First-principles data

At the HSE06 level, a Zn(Ni) center in LaNi2Al5 (space group #71) (on 1 of 8 sublattice sites) shows a DOS within ~0.4 eV of E_F of 0.267 states/eV per atom.
According to HSE06, Cd substituting for In in La2Pd4InAl (space group P-3m1) (1 in 4) has a DOS within ~0.4 eV of E_F of 0.397 states/eV per atom.
According to r²SCAN, a neutral vanadium-on-molybdenum antisite defect (site 2 of 3) in Mo3VS5Se3 (space group #156) (36-atom host supercell) has a DOS within ~0.4 eV of E_F of 0.180 states/eV per atom, a spin polarisation of the electronic states near the Fermi level of -19.04 %, a total spin moment per cell of 3.011 Bohr magnetons and a max. atomic spin moment m_s of 0.978 Bohr magnetons.
According to HSE06, a neutral Ca(i) center in Ca3Mg4La (space group #123) (32-atom host supercell) has a DOS within ~0.4 eV of E_F of 0.680 states/eV per atom.
At the optPBE-vdW level, a Lu(Y) center in La3YSb4 (space group #65) (on 1 of 4 sublattice sites) shows a DOS within ~0.4 eV of E_F of 0.172 states/eV per atom.
According to HSE06, a Ni(Au) center (8-fold site) in Ca2Au3Zn4Sn (space group #21) (on 1 of 9 sublattice sites) has a DOS within ~0.4 eV of E_F of 0.328 states/eV per atom.
At the HISS level, a neutral Au vacancy (next to 8 Au, 2 Mg and 2 Zr) in MgZrAu6 (space group C2/m) (32-atom cell) shows a DOS within ~0.4 eV of E_F of 0.293 states/eV per atom.
At the HISS level, a Zr(Ti) center (13-fold site) in Ti4MnCu (space group #123) (on 1 of 16 sublattice sites) shows a DOS within ~0.4 eV of E_F of 0.685 states/eV per atom.